Simulation summary

ZrSnSe4 (C2/m), sheet, 4 layers by DFT (r2SCAN) → density of electronic states g(E) within roughly 0.2 eV on either side of the Fermi level 0.193 states/eV per atom
Cl6 Fe1 Sc1, two-dimensional crystal by DFT (PBEsol) (remark: doubtful: it includes the strain energy of another functional's geometry) → E_mix (reference: ScCl3 and FeCl3 sheets of the same type) 7.364 meV/atom
MgCd4Se3Te2 (Cm), neutral Te vacancy (next to 4 Cd), 30-atom cell by PBE0@PBE → calculated largest gap near EF 2.695 eV, calculated energy gap between occupied and unoccupied states 2.695 eV
In4 S1 Se3 (P3m1, no. 156) by PBE+D3(BJ) → bulk elastic modulus 29 GPa
Ge4 Si3 Sn1 (Amm2, no. 38) by DFT (PBE) → formation enthalpy 0.3 eV atom⁻¹
Ge1 N2 O1 Si1 (Cc, no. 9) by PBE+D3(BJ) (remark: doubtful: it includes the strain energy of another functional's geometry) → formation enthalpy -1.1 eV atom⁻¹
YScInN3, (010) film, about 7 Å thick (on the ordered crystal's own axes), with Bi for the outermost Y by DFT (r2SCAN) → ionisation energy 3.8 eV
S1 Te1 Zn2 (R3m, no. 160) by DFT (PBE) → cell parameter a 4.120 Å, lattice parameter c 20.19 Å
Ca3 Ge1 O1 (Imma, no. 74), P at the Ge position (P(Ge)), 1/6 substitution by DFT (PBEsol) → cell parameter a 6.583 Å, b-axis length 9.334 Å, lattice parameter c 6.612 Å, average nearest-neighbor distance at the 12-coordinate dopant site 3.314 Å, ΔV/V (per-atom volumes) -0.878 %
Al1 In1 N3 Sc1 (P3m1, no. 156) by DFT (PBEsol) → me* 0.53 m0
tetragonal rutile vanadium dioxide, (100) surface plane, 6.8 Å thick layer by DFT (LDA) → WF 5.9 eV [observed: VO2 (P21/c): work function = 4.81 eV]
Al3InPAs2Sb (Pmm2) by DFT (PBE) → mean atomic volume 26 Å³ per atom
Cd1 Ga1 Pt1 (F-43m, no. 216) by PET-OMAD-S (machine-learned potential) → mean atomic volume 19 Å³ per atom
Ga1 In1 S2 (P6_3mc, no. 186), two-dimensional crystal, 2 monolayers by optB88-vdW → me* 0.20 m0
Bi1 Sb3 Se3 Te3 (Cm, no. 8), two-dimensional crystal, 2 monolayers by vdW-DF (remark: doubtful) → ionisation energy 5.3 eV
h-MgO (P63/mmc), (11-20) surface, 3.5 Å film by PET-OMAD-S (machine-learned potential) → surface energy 1.2 J m⁻² [observed: MgO (phase not stated): surface energy = 1.2 J/m² (single crystal, effective cleavage initiation energy, approximate mean, precracked and tested at 77 K, double-cantilever beam cleavage)]
AuAlSe2 (Pmn21), sheet, 2 layers by PBE+D3(BJ) → cleavage energy Ecl 0.4 J m⁻²
NbWS2Se2 (P-6m2) by PBE+D3(BJ) → calculated band gap 0.0 eV
Nb1 O5 Ta1 (Pmm2, no. 25), neutral Nb-on-Ta antisite defect (Nb(Ta)) (5-fold site), supercell size: 28 atoms, reference: pure elements by RPBE → formation enthalpy 0.6 eV
Pd1 Zn1 (R-3m, no. 166), (11-20) surface plane, 5.7 Å thick layer by DFT (LDA) → mean nearest-neighbour distance 2.493 Å, slab thickness between the outermost nuclei 4.204 Å, smallest interatomic separation 2.476 Å
Ge2 Si4 W3 (C2/m, no. 12), (001) surface plane, 13.7 Å thick layer by DFT (PBEsol) → calculated band gap 0.0 eV
Bi1 Sb1 Se3, two-dimensional crystal by DFT (LDA) → conduction band minimum below the vacuum level 5.4 eV
B1 Ga1 N2 (P3m1, no. 156), (11-20) surface plane, 7.2 Å thick layer by DFT (r2SCAN) → ionisation energy 5.4 eV
Ba1 Ca1 F4 (R-3m, no. 166) by HSE06@PBE → calculated largest gap near EF 8.371 eV, calculated energy gap between occupied and unoccupied states 8.371 eV